Simulation summary

Q: What does HSE06 give for K2 Li2 Se4 Zr1 (C2/m)?
A: The enthalpy of formation is -1.48 eV/atom.

In experiments on Cu3 Sb1 (phase not stated), the formation enthalpy is -2.5 kcal/mol (298 K).
Task: estimate the MS-PBEl result for Cu3 Sb1 (I4/mmm).
Answer: enthalpy of formation 0.07 eV/atom

Q: What does RPA@PBEsol give for Co3ZnC (Pm-3m) (remark: doubtful: it includes the strain energy of another functional's geometry)?
A: The enthalpy of formation is 0.06 eV/atom.

Q: What does LDA give for BaSrZnAg (F-43m)?
A: The enthalpy of formation is -0.17 eV/atom.

Task: estimate the r2SCAN+D3(BJ)-ATM result for La3 N1 O1 S1 Se1 (Cm) (remark: doubtful: it includes the strain energy of another functional's geometry).
Answer: enthalpy of formation -2.66 eV/atom

Task: estimate the RPA@r2SCAN result for Al3 Ni1 Ti2 (R-3m).
Answer: enthalpy of formation -0.48 eV/atom

Task: estimate the LDA result for ordered SrTe0.25Se0.75 (R-3m).
Answer: enthalpy of formation -2.02 eV/atom

Q: What does r2SCAN+rVV10 give for Hf1 O4 Pb2 (P4_2/mbc)?
A: The enthalpy of formation is -2.36 eV/atom.

Q: What does HSE06+D3(BJ) give for Br2 Nb1 Te2 (P-1)?
A: The enthalpy of formation is -0.75 eV/atom.

Q: What does HSE06 give for C1 N1 Zr2 (P3m1)?
A: The enthalpy of formation is -1.48 eV/atom.

Task: estimate the r2SCAN result for ZrTiW2N2 (Amm2).
Answer: enthalpy of formation -0.72 eV/atom

Task: estimate the r2SCAN result for Al5 As1 P3 Sb1 (R3m).
Answer: enthalpy of formation -0.57 eV/atom